At the r²SCAN level, Cu5Zn4Al (P4/mmm, No. 123) shows an interband ε_2 at 3 eV of 14 and an interband ε_2 at 5 eV of 5.4.
At the r²SCAN level, Ca2MgGa4Al3 (P-4m2, No. 115) shows an interband ε_2 at 0.5 eV of 28, an interband ε_2 at 0.75 eV of 21, an interband ε_2 at 1 eV of 13, an interband ε_2 at 1.25 eV of 20, an interband ε_2 at 1.5 eV of 26 and an interband ε_2 at 2 eV of 30.
According to r²SCAN, LaScRh (P4/nmm, No. 129) has an interband ε_2 at 3 eV of 14 and an interband ε_2 at 5 eV of 8.6.
At the r²SCAN level, LaSc2Zr (R3m) shows an interband ε_2 at 0.5 eV of 92, an interband ε_2 at 0.75 eV of 55, an interband ε_2 at 1 eV of 45, an interband ε_2 at 1.25 eV of 35, an interband ε_2 at 1.5 eV of 29 and an interband ε_2 at 2 eV of 23.
According to r²SCAN, Ni2RhP (Cmcm, No. 63) has an interband ε_2 at 3 eV of 12 and an interband ε_2 at 5 eV of 6.5.
At the r²SCAN level, ZrNiPtZn (F-43m, No. 216) shows an interband ε_2 at 0.5 eV of 153, an interband ε_2 at 0.75 eV of 104, an interband ε_2 at 1 eV of 33, an interband ε_2 at 1.25 eV of 14, an interband ε_2 at 1.5 eV of 11 and an interband ε_2 at 2 eV of 10.
According to r²SCAN, LaPd2P (Cmcm) has an interband ε_2 at 3 eV of 11 and an interband ε_2 at 5 eV of 7.1.
At the r²SCAN level, Y2RuAuC (P4/mmm, No. 123) shows an interband ε_2 at 3 eV of 9.0 and an interband ε_2 at 5 eV of 6.8.